Simulation summary

Calculations on the recoil ejection of Br from the surface of initially clean Cu(111) with 6.1 Br atoms added per nm² (outward normal impulse on an outermost bromine atom bound to the surface via 3 copper neighbors, recoil energy 3.639 eV, one trajectory in a 0.66 nm² simulation cell at 0 K) with r2SCAN molecular dynamics yield a normal kinetic energy of the Br atom at 17.52 fs of 3.09 eV, a normal kinetic energy of the Br atom at 38.69 fs of 2.19 eV, a normal kinetic energy of the Br atom at 64.34 fs of 1.43 eV, a normal kinetic energy of the Br atom at 90.43 fs of 0.99 eV and a normal kinetic energy of the Br atom at 126.15 fs of 0.70 eV.
Calculations on the recoil ejection of Br from the surface of clean Si(100)-p(2×2) buckled-dimer surface after addition of 5.1 HBr per nm² (5.062 eV Br recoil perpendicular to and away from the surface, outermost site, 1 Br–Si surface bond, cell area 1.18 nm², 0 K, one run) with r2SCAN molecular dynamics yield a normal kinetic energy of the Br atom at 16.19 fs of 4.14 eV, a normal kinetic energy of the Br atom at 33.79 fs of 2.95 eV, a normal kinetic energy of the Br atom at 53.59 fs of 1.97 eV, a normal kinetic energy of the Br atom at 79.99 fs of 1.10 eV and a normal kinetic energy of the Br atom at 112.99 fs of 0.73 eV.
With r2SCAN molecular dynamics, we obtain for the recoil ejection of Br from the surface of initially bare monoclinic HfO2(-111), then modified (O replaced by 2 Br: 0.8 per nm²) (single recoil event of 5.881 eV, Br knocked outward at 0° to the surface normal, starting 0.20 Å below the highest atom, 2 Br-Hf bonds to the substrate, 1.31 nm² supercell at 0 K) (remark: the fragment may still share charge with the slab where its flight was stopped) a normal kinetic energy of the Br atom at 14.98 fs of 5.24 eV, a normal kinetic energy of the Br atom at 30.81 fs of 4.24 eV, a normal kinetic energy of the Br atom at 45.37 fs of 3.49 eV, a normal kinetic energy of the Br atom at 63.37 fs of 2.81 eV, a normal kinetic energy of the Br atom at 84.37 fs of 2.27 eV and a normal kinetic energy of the Br atom at 105.37 fs of 1.90 eV.